DFT results

Calculations on Ru₃OsTe₄Se₄ (space group No. 12) with HSE06 (remark: doubtful: it includes the strain energy of another functional's geometry) yield an excess enthalpy over a mechanical mixture of P2/m OsTeSe and P2/m RuTeSe of -0.490 meV/atom.